We ran r²SCAN with semicore states on an O atom (bonded to 1 In, 1 Ga and 1 Zn at 1.84 to 2.03 Å) in a-InGaZnO4 model prepared by cooling at 270 K/ps (defect-free, quenched sample 8) (remark: such values missed their lab check; a learned potential made the glass) and found that its ¹⁷O quadrupolar coupling constant C_Q is 4.84 MHz.